Simulation summary

an N vacancy with added F near the interface of Al2SiO5 on GaN(0001), 1.5 Å into the GaN from interface 1, the Ga face, (0001), of GaN against Al2SiO5 / r2SCAN (remark: one site in one model; its depth differs with its charge; the same calculation in HSE06 missed its lab check) / (+2/0) charge transition level above the VBM of GaN: 1.64 eV
complex of one nitrogen vacancy and 2 hydrogen atoms near the interface of Al2O3 on GaN(0001), in the GaN, 0.9 Å away from interface 2 with Al2O3, nitrogen face (000-1) / TASK (remark: one site in one model; a metastable level in HSE06; the passivant doesn't stay bonded at the defect; includes a wider rearrangement of the stack; the defect moves or rebonds away from this site; an unsure charge correction; the same calculation in HSE06 missed its lab check) / (+5/+4) charge transition level above the VBM of GaN: 2.11 eV
H interstitial defect near the HfO2–GaN(0001) interface, amorphous HfO2 side of interface 2, 4.6 Å in, GaN N face (000-1), bonds to 1 O when q = +1, to 3 Hf when q = -1 / HSE06 (remark: one site in one model; this method missed its lab check) / (+1/-1) charge transition level above the VBM of GaN: 2.78 eV / (+1/-1) charge transition level below the CBM of GaN: 0.43 eV / +1/-1 CTL referenced to the VBM of amorphous HfO2: 3.70 eV / E_C − E_t (+1/-1, a-HfO2): 1.86 eV
O vacancy near the SiO2/polar-GaN interfaces, SiO2/GaN interface #1 (Ga-polar, (0001)), 2.5 Å on the amorphous SiO2 side / HISS (remark: one site in one model; a metastable level in HSE06; the same calculation in HSE06 missed its lab check) / (+1/0) charge transition level above the VBM of GaN: 1.30 eV